First-principles data

HSE run on ordered PbS0.25Se0.25Te0.5 (space group Imma, orthorhombic), Imma configuration, 62% heteroatomic pairs finished: ΔE relative to the Cmmm configuration = -10.40 meV per atom
HISS run on ordered SrNi2Mg1.5Zn1.5 (space group P2/m, monoclinic) (remark: doubtful: it includes the strain energy of another functional's geometry) finished: ΔE relative to the Cmmm configuration = -12.71 meV per atom
HSE run on lithium magnesium iodide (Li2MgI4) (space group P-1, triclinic) finished: ΔE relative to the Cmmm configuration = 29.98 meV per atom
HSE run on GaTaO4 (gallium tantalate) (space group Immm, orthorhombic) finished: ΔE relative to the Cmmm configuration = 31.76 meV per atom
r²SCAN run on Zn2PtO4 (space group Imma), Imma order with 46% unlike pairs finished: ΔE relative to the Cmmm configuration = 206.7 meV per atom
MACE-MPA-0+D3(BJ) (machine-learned potential) run on calcium tin bismuth oxide (CaSnBi2O8) (space group Cmm2, orthorhombic) finished: ΔE relative to the Cmmm configuration = 8.261 meV per atom
PET-OMat-S (machine-learned potential) run on intermetallic FeCo2Pt5 (space group Amm2, orthorhombic) finished: ΔE relative to the Cmmm configuration = -12.48 meV per atom
PET-MAD-S 1.6 (machine-learned potential) run on Y4BSeS2 (space group P2/m, monoclinic) finished: ΔE relative to the Cmmm configuration = 36.47 meV per atom